First-principles data

B3LYP-D4/C-PCM with no outer waters gives the aqueous species Ce(NO2)(H2O)7²⁺ (distorted capped square antiprismatic, doublet, ligand bound by 2 O; ligand, in any protonation state: nitrite) a highest harmonic frequency of 3836 1/cm.